{"formula": "Zr2Se3S3", "sg": "Pm, no. 6", "case": "temperature: 300, bands: hse06, doping: 19", "xc": "Boltzmann transport at a constant relaxation time (r2SCAN's bands fitted to HSE06's, without spin-orbit coupling)", "Seebeck coefficient with 10¹⁹ holes per cm³ at 300 K from the bands alone [μV/K]": 282, "conductivity mass with 10¹⁹ holes per cm³ at 300 K [mₑ]": 0.45, "complexity factor with 10¹⁹ holes per cm³ at 300 K": 2.8, "peak power factor with holes at 300 K for 10 fs [μW/(cm K²)]": 7.9, "peak power factor with holes at 300 K for 10 fs along the best axis [μW/(cm K²)]": 20.7, "ratio of the best axis's peak power factor with holes at 300 K to the worst axis's at that doping": 32.6}
{"formula": "molybdenum(IV) selenide", "sg": "P-6m2, no. 187", "case": "temperature: 300, bands: hse06, doping: 19", "xc": "Boltzmann transport at a constant relaxation time (r2SCAN's bands fitted to HSE06's, with spin-orbit coupling)", "Seebeck coefficient with 10¹⁹ holes per cm³ at 300 K from the bands alone [μV/K]": 327, "conductivity mass with 10¹⁹ holes per cm³ at 300 K [mₑ]": 0.84, "complexity factor with 10¹⁹ holes per cm³ at 300 K": 1.8, "peak power factor with holes at 300 K for 10 fs [μW/(cm K²)]": 9.3, "peak power factor with holes at 300 K for 10 fs along the best axis [μW/(cm K²)]": 11.1, "ratio of the best axis's peak power factor with holes at 300 K to the worst axis's at that doping": 1.9}
{"formula": "beryllium monoxide", "sg": "Pnnm, no. 58", "case": "temperature: 300, bands: hse06, doping: 19", "xc": "Boltzmann transport at a constant relaxation time (r2SCAN's bands fitted to HSE06's, with spin-orbit coupling)", "Seebeck coefficient with 10¹⁹ holes per cm³ at 300 K from the bands alone [μV/K]": 362, "conductivity mass with 10¹⁹ holes per cm³ at 300 K [mₑ]": 1.41, "complexity factor with 10¹⁹ holes per cm³ at 300 K": 1.3, "peak power factor with holes at 300 K for 10 fs [μW/(cm K²)]": 6.0, "peak power factor with holes at 300 K for 10 fs along the best axis [μW/(cm K²)]": 11.5, "ratio of the best axis's peak power factor with holes at 300 K to the worst axis's at that doping": 6.1}